Simulation summary

When the (100) surface of YPdAu2 [Pmmn] (ending in YPdAu2 over YPdAu2) is calculated with r2SCAN, the surface energy is 1.11 J m-2.

When the P_S defect in niobium trisulfide (NbS₃) [P2₁/c, monoclinic] (4e site (0.13, 0.07, 0.92)) is calculated with HSE06, the trap level Et − Ev (+1/0) is 0.37 eV, the trap depth Ec − Et (+1/0) is 0.73 eV, the trap level Et − Ev (0/−1) is 0.88 eV and the trap depth Ec − Et (0/−1) is 0.21 eV.